Simulation summary

* nickel monosilicide (NiSi) in Pnma, No. 62, vacancy-assisted Ir migration, substitutional on the Ni site, paired with a Ni vacancy, b < a < c setting, chemical potentials limited by the elemental phases or spontaneous vacancy formation, competing compounds neglected: optB86b-vdW on r2SCAN geometries (remark: the same calculation in r2SCAN missed its lab check; diffusion in real samples may be far faster) activation energy of diffusion with equilibrium vacancies (Ni-rich) 4.63 eV, activation energy of diffusion with equilibrium vacancies (Si-rich) 3.65 eV
* dititanium nitride (Ti<sub>2</sub>N) in P4<sub>2</sub>/mnm, No. 136, vacancy-assisted Rh migration, Ti-substitutional, in a pair with V_Ti, rich limits at Δμ<sub>i</sub> = 0 or zero vacancy formation energy, whichever is reached first, without other compounds: RPBE on r2SCAN geometries (remark: the same calculation in r2SCAN missed its lab check; diffusion in real samples may be far faster) activation energy of diffusion with equilibrium vacancies (Ti-rich) 5.11 eV, activation energy of diffusion with equilibrium vacancies (N-rich) 3.34 eV
* tungsten semicarbide (W<sub>2</sub>C) in P-31m, No. 162, vacancy-assisted Ca migration, W-substitutional, in a pair with V_W, rich limits at Δμ<sub>i</sub> = 0 or zero vacancy formation energy, whichever is reached first, without other compounds: PBEsol on r2SCAN geometries (remark: the same calculation in r2SCAN missed its lab check; diffusion in real samples may be far faster) activation energy of diffusion with equilibrium vacancies (W-rich) 4.99 eV, activation energy of diffusion with equilibrium vacancies (C-rich) 4.89 eV
* molybdenum mononitride (MoN) in Pnma, No. 62, vacancy-assisted Ca migration, replacing molybdenum, paired with a molybdenum vacancy, axes b < c < a, rich limits from the pure elements or spontaneous vacancy formation, competing compounds not considered: RPBE on r2SCAN geometries (remark: the same calculation in r2SCAN missed its lab check; the perfect host can distort, which makes this less sure; a structure wasn't relaxed in its final electronic state; diffusion in real samples may be far faster) activation energy of diffusion with equilibrium vacancies (Mo-rich) 2.95 eV, activation energy of diffusion with equilibrium vacancies (N-rich) 2.51 eV
* RuTi in Pm-3m, No. 221, vacancy-assisted Sn migration, Ru-substitutional, in a pair with V_Ru, rich limits at Δμ<sub>i</sub> = 0 or zero vacancy formation energy, whichever is reached first, without other compounds: optB86b-vdW on r2SCAN geometries (remark: the same calculation in r2SCAN missed its lab check; a structure wasn't relaxed in its final electronic state; an upper bound; diffusion in real samples may be far faster) activation energy of diffusion with equilibrium vacancies (Ru-rich) 6.56 eV, activation energy of diffusion with equilibrium vacancies (Ti-rich) 5.04 eV
* Ni2Si in Pnma, Ru migration by the vacancy mechanism, on Ni's site, paired with a vacancy of Ni, axes b < a < c, rich limits set by the pure elements or spontaneous vacancies, ignoring other compounds: optB86b-vdW on r2SCAN geometries (remark: the same calculation in r2SCAN missed its lab check; diffusion in real samples may be far faster) activation energy of diffusion with equilibrium vacancies (Ni-rich) 2.50 eV, activation energy of diffusion with equilibrium vacancies (Si-rich) 1.69 eV
* PtAl2 in Fm-3m, Al migration by the vacancy mechanism, self-diffusion, rich limits set by the pure elements or spontaneous vacancies, ignoring other compounds: PBEsol on r2SCAN geometries (remark: the same calculation in r2SCAN missed its lab check; diffusion in real samples may be far faster) activation energy of diffusion with equilibrium vacancies (Pt-rich) 2.16 eV, activation energy of diffusion with equilibrium vacancies (Al-rich) 3.46 eV
* tantalum metal (Ta) in Im-3m, No. 229, vacancy-assisted Be migration, substituting for Ta, as a complex with a vacant Ta site: RPBE on r2SCAN geometries (remark: the same calculation in r2SCAN missed its lab check on differences between solutes) activation energy of diffusion with equilibrium vacancies 3.35 eV, activation energy of diffusion at a fixed vacancy concentration 0.40 eV
* WC in P-6m2, Ge migration by the vacancy mechanism, on C's site, paired with a vacancy of C, rich limits set by the pure elements or spontaneous vacancies, ignoring other compounds: optB86b-vdW on r2SCAN geometries (remark: the same calculation in r2SCAN missed its lab check; diffusion in real samples may be far faster) activation energy of diffusion with equilibrium vacancies (W-rich) 5.50 eV, activation energy of diffusion with equilibrium vacancies (C-rich) 5.99 eV
* molybdenum disilicide (MoSi<sub>2</sub>) in I4/mmm, No. 139, vacancy-assisted Ca migration, Si-substitutional, in a pair with V_Si, rich limits at Δμ<sub>i</sub> = 0 or zero vacancy formation energy, whichever is reached first, without other compounds: PBEsol on r2SCAN geometries (remark: the same calculation in r2SCAN missed its lab check; may not be converged with the cell's size; diffusion in real samples may be far faster) activation energy of diffusion with equilibrium vacancies (Mo-rich) 2.01 eV, activation energy of diffusion with equilibrium vacancies (Si-rich) 2.91 eV
* OsAl in Pm-3m, No. 221, vacancy-assisted Be migration, Al-substitutional, in a pair with V_Al, rich limits at Δμ<sub>i</sub> = 0 or zero vacancy formation energy, whichever is reached first, without other compounds: optB86b-vdW on r2SCAN geometries (remark: the same calculation in r2SCAN missed its lab check; an upper bound; diffusion in real samples may be far faster) activation energy of diffusion with equilibrium vacancies (Os-rich) 5.59 eV, activation energy of diffusion with equilibrium vacancies (Al-rich) 6.32 eV
* Ru<sub>2</sub>Al<sub>3</sub> in I4/mmm, No. 139, vacancy-assisted Ga migration, Al-substitutional, in a pair with V_Al, rich limits at Δμ<sub>i</sub> = 0 or zero vacancy formation energy, whichever is reached first, without other compounds: PBEsol on r2SCAN geometries (remark: the same calculation in r2SCAN missed its lab check; an upper bound; diffusion in real samples may be far faster) activation energy of diffusion with equilibrium vacancies (Ru-rich) 2.83 eV, activation energy of diffusion with equilibrium vacancies (Al-rich) 3.95 eV
* niobium trialuminide (NbAl<sub>3</sub>) in I4/mmm, No. 139, vacancy-assisted Ag migration, Al-substitutional, in a pair with V_Al, rich limits at Δμ<sub>i</sub> = 0 or zero vacancy formation energy, whichever is reached first, without other compounds: optB86b-vdW on r2SCAN geometries (remark: the same calculation in r2SCAN missed its lab check; diffusion in real samples may be far faster) activation energy of diffusion with equilibrium vacancies (Nb-rich) 3.17 eV, activation energy of diffusion with equilibrium vacancies (Al-rich) 3.73 eV
* titanium monocarbide (TiC) in Fm-3m, No. 225, vacancy-assisted Sn migration, C-substitutional, in a pair with V_C, rich limits at Δμ<sub>i</sub> = 0 or zero vacancy formation energy, whichever is reached first, without other compounds: r2SCAN meta-GGA (remark: this method missed its lab check; diffusion in real samples may be far faster) activation energy of diffusion with equilibrium vacancies (Ti-rich) 2.78 eV, activation energy of diffusion with equilibrium vacancies (C-rich) 3.59 eV
* RuSi in Pm-3m, Mn migration by the vacancy mechanism, on Ru's site, paired with a vacancy of Ru, rich limits set by the pure elements or spontaneous vacancies, ignoring other compounds: optB86b-vdW on r2SCAN geometries (remark: the same calculation in r2SCAN missed its lab check; an upper bound; sensitive to the numerical settings; diffusion in real samples may be far faster) activation energy of diffusion with equilibrium vacancies (Ru-rich) 5.45 eV, activation energy of diffusion with equilibrium vacancies (Si-rich) 4.85 eV
* titanium disilicide (TiSi<sub>2</sub>) in Cmcm, No. 63, vacancy-assisted Ag migration, substituting for Si, with an Si vacancy partner, cell setting a < c < b, rich conditions bounded by the elemental phases or by spontaneous vacancy formation, other compounds neglected: optB86b-vdW on r2SCAN geometries (remark: the same calculation in r2SCAN missed its lab check; diffusion in real samples may be far faster) activation energy of diffusion with equilibrium vacancies (Ti-rich) 0.84 eV, activation energy of diffusion with equilibrium vacancies (Si-rich) 1.69 eV